DFT results

Within r2SCAN, the (10-17) surface of SrCaO2 (space group R-3m) (ending in half a plane of Ca over O) is found to have a surface energy per unit area of 1.1 J/m2.

The (0 0 1) facet of epsilon-Ag3Sn (AgSn-terminated, with 2 Ag beneath) was studied in r2SCAN, where its surface energy per unit area equals 0.7 J/m2.

Within r2SCAN+rVV10, the (11-1) surface of C17H9Cl2NO3Pb (space group P-1) (ending in H (out of C2HCl) over C, 2 H, 2 C, 2 C, OH, C2Cl (out of C2HCl) and Cl) is found to have a surface energy per unit area of 0.2 J/m2.

The (010) surface of TaW (space group Cmmm) (ending in TaW over TaW) was studied in r2SCAN, where its surface energy per unit area equals 3.0 J/m2.